Calculated properties

Within r²SCAN+SOC, NaIn4I5 (space group I4/m) is found to have a r2SCAN-calculated gap including spin-orbit effects of 1.77 eV.

Within r²SCAN+SOC, sodium rhodanide (NaSCN) (space group Pnma, #62) is found to have a r2SCAN-calculated gap including spin-orbit effects of 4.58 eV.

hafnium tetrachloride (HfCl$_4$) (space group P2/c, #13) was studied in r²SCAN+SOC, where its r2SCAN-calculated gap including spin-orbit effects equals 4.29 eV.

C$_8$H$_{10}$K$_4$O$_{13}$ (space group C2, #5) was studied in r²SCAN+SOC, where its r2SCAN-calculated gap including spin-orbit effects equals 5.01 eV.

As$_3$KMg$_4$ (space group R-3m, #166) was studied in r²SCAN+SOC, where its r2SCAN-calculated gap including spin-orbit effects equals 1.30 eV.

Within r²SCAN+SOC, Ag$_2$SeSiTe$_2$ (space group Cmc2$_1$, #36) is found to have a r2SCAN-calculated gap including spin-orbit effects of 0.62 eV.

O$_{13}$P$_3$Sb$_3$ (space group P2$_1$/m, #11) was studied in r²SCAN+SOC, where its r2SCAN-calculated gap including spin-orbit effects equals 1.72 eV.

Within r²SCAN+SOC, C6H12O2 (space group P-1) is found to have a r2SCAN-calculated gap including spin-orbit effects of 5.76 eV.

Within r²SCAN+SOC, Cs$_2$F$_{10}$H$_4$Ti (space group P2$_1$/c, #14) is found to have a r2SCAN-calculated gap including spin-orbit effects of 5.46 eV.

Within r²SCAN+SOC, C8H16Au2N8Pt (space group P-1) is found to have a r2SCAN-calculated gap including spin-orbit effects of 1.82 eV.

Within r²SCAN+SOC, Ba(AsF6)2 (space group P-1) is found to have a r2SCAN-calculated gap including spin-orbit effects of 6.42 eV.

Within r²SCAN+SOC, Cs4RbNaBi2 (space group P-6m2) is found to have a r2SCAN-calculated gap including spin-orbit effects of 0.00 eV.

Within r²SCAN+SOC, CaPdAs (space group Pnma) is found to have a r2SCAN-calculated gap including spin-orbit effects of 0.23 eV.

Within r²SCAN+SOC, Ba$_2$BiCa$_2$SbSe (space group I4mm, #107) is found to have a r2SCAN-calculated gap including spin-orbit effects of 0.43 eV.

C$_{14}$H$_{16}$F$_3$NO$_2$ (space group P-1, #2) was studied in r²SCAN+SOC, where its r2SCAN-calculated gap including spin-orbit effects equals 4.48 eV.

Within r²SCAN+SOC, AgF$_6$LuRb$_2$ (space group I4/m, #87) is found to have a r2SCAN-calculated gap including spin-orbit effects of 3.39 eV.

Within r²SCAN+SOC, At$_2$SnSr$_3$ (space group Immm, #71) is found to have a r2SCAN-calculated gap including spin-orbit effects of 0.28 eV.

Within r²SCAN+SOC, YB3O6 (space group Pca21) is found to have a r2SCAN-calculated gap including spin-orbit effects of 5.97 eV.

CaTe$_4$ThTl$_2$ (space group P2/m, #10) was studied in r²SCAN+SOC, where its r2SCAN-calculated gap including spin-orbit effects equals 0.92 eV.

AlInMgS$_4$ (space group Imma, #74) was studied in r²SCAN+SOC, where its r2SCAN-calculated gap including spin-orbit effects equals 1.54 eV.

Cl$_3$IK$_4$ (space group Cmmm, #65) was studied in r²SCAN+SOC, where its r2SCAN-calculated gap including spin-orbit effects equals 4.57 eV.

Within r²SCAN+SOC, Mg$_3$N$_4$W (space group Pmn2$_1$, #31) is found to have a r2SCAN-calculated gap including spin-orbit effects of 4.06 eV.

Within r²SCAN+SOC, As$_3$Ru (space group P-1, #2) is found to have a r2SCAN-calculated gap including spin-orbit effects of 0.72 eV.

Within r²SCAN+SOC, C$_{13}$H$_{19}$N$_3$O$_2$ (space group P2$_1$, #4) is found to have a r2SCAN-calculated gap including spin-orbit effects of 3.75 eV.